| Formula | Symmetry | Method | Remark | Excess enthalpy over a mechanical mixture of R3m Sr$_{2}$InRh$_{3}$O$_{8}$ and R3m Ba$_{2}$InRh$_{3}$O$_{8}$ [meV atom⁻¹] |
|---|---|---|---|---|
| rhombohedral BaSrInRh$_{3}$O$_{8}$ | R3m | HSE | doubtful: the cell and its end members may not have kept one structure | 8.968 |